Simulation summary

PBEsol run on Si: silicon with 1 B added and 3 Si removed, in charge state −2, structure c0a109 finished: E − E_initial = 0.02 eV